First-principles data

According to r²SCAN on r²SCAN+rVV10 geometries, the reaction Si-O + HBr → Si-Br + H-O of one molecule with one Si-O bond in Hf₂Si₂O₅N₂ in the amorphous state (one representative site, d(Si–O) = 1.67 Å, ∠Si–O–Si = 129°, attacked Si bound to 2 O + 2 N, leaving O to 2 Si) (remark: not checked against measurements; a learned potential made the glass; other bonds change too; the search is unsure in glasses with a metal) has an energy of the molecule beside the bond before it reacts (relative to the free gas and the empty glass) of 2.37 eV.
According to rev-vdW-DF2 on r²SCAN+rVV10 geometries, the reaction Si-O + HCl → Si-Cl + H-O of one molecule with one Si-O bond in amorphous SiO_x network with stoichiometry x = 1.75 (represented by Si₄₀O₇₀) (one typical bond, r = 1.62 Å, θ(Si–O–Si) = 127°, nearest neighbors of attacked Si: 4 O, of leaving O: 2 Si) (remark: not checked against measurements; the glass is a bond-switching model) has an energy of the molecule beside the bond before it reacts (relative to the free gas and the empty glass) of -0.14 eV.
At the PBE0-D3(BJ) on r²SCAN+rVV10 geometries level, the reaction Si-O + HBr → Si-Br + H-O of one molecule with one Si-O bond in silicon oxycarbide (amorphous, 9 at% C, 0 at% H, model formula Si₄₂C₁₀O₆₄) (one representative site, d(Si–O) = 1.67 Å, ∠Si–O–Si = 131°, attacked Si bound to 3 O + 1 C, leaving O to 2 Si) (remark: not checked against measurements; the glass is a bond-switching model) shows an energy of the molecule beside the bond before it reacts (relative to the free gas and the empty glass) of -0.56 eV.
According to r²SCAN on r²SCAN+rVV10 geometries, the reaction Ge-Se + HCl → Ge-Cl + H-Se of one molecule with one Ge-Se bond in GeSe₂ in the amorphous state (site selected for a low-lying product state, Ge–Se distance 2.4 Å, first shell of 4 Se for the attacked Ge and 2 Ge for the leaving Se, Ge–Se–Ge = 79°) (remark: not checked against measurements; a learned potential made the glass) has an energy of the molecule beside the bond before it reacts (relative to the free gas and the empty glass) of -0.18 eV.
According to rev-vdW-DF2 on r²SCAN+rVV10 geometries, the reaction Si-O + CH3OH → Si-OCH3 + H-O of one molecule with one Si-O bond in amorphous Si₃₆O₇₅H₆ cell representing SiO₂ with one OH per six silicon atoms (one typical bond, r = 1.64 Å, θ(Si–O–Si) = 132°, nearest neighbors of attacked Si: 4 O, of leaving O: 2 Si) (remark: not checked against measurements; the glass is a bond-switching model; includes a lasting rearrangement of the glass) has an energy of the molecule beside the bond before it reacts (relative to the free gas and the empty glass) of -0.37 eV.
According to PBE0-D3(BJ) on r²SCAN+rVV10 geometries, the reaction Al-O + H2 → Al-H + H-O of one molecule with one Al-O bond in amorphous Al3O3N (at one 1.74 Å bond picked for a low transition state, with the attacked Al bonded to 3 O and 1 N, and the leaving O to 3 Al at angles of 117° and 126° to the bond) (remark: not checked against measurements; a learned potential made the glass; the search is unsure in glasses with a metal) has an energy of the molecule beside the bond before it reacts (relative to the free gas and the empty glass) of 0.47 eV.
According to r²SCAN+rVV10, the reaction Se-Se + H2 → Se-H + H-Se of one molecule with one Se-Se bond in As₂Se₃ in the amorphous state (typical single bond, r = 2.37 Å, attacked Se (1 Se, 1 As), leaving Se (1 Se, 1 As, 101° to the bond)) (remark: not checked against measurements; a learned potential made the glass) has an energy of the molecule beside the bond before it reacts (relative to the free gas and the empty glass) of 0.07 eV.
According to rev-vdW-DF2 on r²SCAN+rVV10 geometries, the reaction Si-CH3 + H2S → Si-SH + CH4 of one molecule with one Si-CH3 bond in a-SiC:H with 42 at.% H (modeled as Si₄₀C₄₄H₆₀) (single typical site, bond length 1.86 Å, first shell of target Si: 4 C, of leaving C: 3 H and 1 Si, angles to the bond at C: 107°, 113°, 114°) (remark: not checked against measurements; the glass is a bond-switching model) has an energy of the molecule beside the bond before it reacts (relative to the free gas and the empty glass) of 0.06 eV.
At the PBE0-D3(BJ) on r²SCAN+rVV10 geometries level, the reaction Si-O + CH3OH → Si-OCH3 + H-O of one molecule with one Si-O bond in BPSG (Si₂₈B₆P₄O₇₅ model, Si:B:P = 14:3:2) (one typical bond, r = 1.62 Å, θ(Si–O–Si) = 143°, nearest neighbors of attacked Si: 4 O, of leaving O: 2 Si) (remark: not checked against measurements; the glass is a bond-switching model) shows an energy of the molecule beside the bond before it reacts (relative to the free gas and the empty glass) of 0.13 eV.
At the rev-vdW-DF2 on r²SCAN+rVV10 geometries level, the reaction Si-O + CH3OH → Si-OCH3 + H-O of one molecule with one Si-O bond in HfSiO₄ in the amorphous state (at a representative 1.63 Å Si–O bond, attacked Si coordinated by 4 O, leaving O by 1 Si and 1 Hf, Si–O–Hf angle 137°) (remark: not checked against measurements; a learned potential made the glass; other bonds change too; the search is unsure in glasses with a metal) shows an energy of the molecule beside the bond before it reacts (relative to the free gas and the empty glass) of 0.32 eV.
At the r²SCAN on r²SCAN+rVV10 geometries level, the reaction Si-H + H2 → Si-H + H2 of one molecule with one Si-H bond in Si₄₆N₃₂C₂₆H₂₈ model of a-SiCN:H at 21 at% H (local environment of one typical 1.49 Å bond: 1 H, 1 N and 2 C around the attacked Si, 1 Si on the leaving H) (remark: not checked against measurements; the glass is a bond-switching model; this glass's gap and easiest reactions may be those of defects) shows an energy of the molecule beside the bond before it reacts (relative to the free gas and the empty glass) of 0.24 eV.
According to r²SCAN+rVV10, the reaction Si-C + CH3OH → Si-OCH3 + H-C of one molecule with one Si-C bond in amorphous SiOCN (hydrogen content 11 at.%, cell composition Si₄₀O₄₀N₁₈C₁₀H₁₄) (attack on one representative Si center with 2 O, 1 N and 1 C neighbors, breaking its 1.86 Å bond to C with 2 H and 2 Si neighbors at 109°, 110° and 112° to that bond) (remark: not checked against measurements; the glass is a bond-switching model) has an energy of the molecule beside the bond before it reacts (relative to the free gas and the empty glass) of -0.81 eV.
At the r²SCAN on r²SCAN+rVV10 geometries level, the reaction Si-Si + H2 → Si-H + H-Si of one molecule with one Si-Si bond in amorphous SiO_x network with stoichiometry x = 1.5 (represented by Si₄₄O₆₆) (at one 2.41 Å bond picked as typical, with the attacked Si bonded to 4 Si, and the leaving Si to 2 O and 2 Si at angles of 102°, 110° and 118° to the bond) (remark: not checked against measurements; the glass is a bond-switching model) shows an energy of the molecule beside the bond before it reacts (relative to the free gas and the empty glass) of -0.05 eV.
At the r²SCAN on r²SCAN+rVV10 geometries level, the reaction Ca-O + NH3 → Ca-NH2 + H-O of one molecule with one Ca-O bond in CaMgSi₂O₆ in the amorphous state (for one 2.38 Å bond chosen for a low-energy transition state, attacked Ca bonded to 5 O, leaving O bonded to 1 Si and 3 Ca at 112°, 118° and 136° to that bond) (remark: not checked against measurements; a learned potential made the glass; other bonds change too; the search is unsure in glasses with a metal) shows an energy of the molecule beside the bond before it reacts (relative to the free gas and the empty glass) of 0.25 eV.